oxidative addition Mo(C6H6)(CO)2(g) + CH3CH2I(g) → Mo(C2H5)(C6H6)I(CO)2(g) by ωB97X-D3(BJ) (remark: the path may end in a higher isomer of the product) -> C···I distance for the cleaved bond in the product 4.71 Å, Mayer's bond order for the ruptured carbon-iodine bond in the reaction product 0.00, length of the new molybdenum–carbon bond in the reaction product 2.30 Å, Mo–C Mayer bond order in the product (new bond) 0.95, length of the new molybdenum–iodine bond in the reaction product 2.79 Å, Mo–I Mayer bond order in the product (new bond) 1.00
oxidative addition CuI(g) + CH3CH2I(g) → Cu(C2H5)I2(g) by ωB97X-D3(BJ) (remark: a species has a lower, rearranged form; the path may end in a higher isomer of the product; a species is a high-lying triplet, not what would really form) -> C···I distance for the cleaved bond in the product 4.19 Å, Mayer's bond order for the ruptured carbon-iodine bond in the reaction product 0.00, length of the new copper–carbon bond in the reaction product 2.02 Å, Cu–C Mayer bond order in the product (new bond) 0.68, length of the new copper–iodine bond in the reaction product 2.48 Å, Cu–I Mayer bond order in the product (new bond) 0.70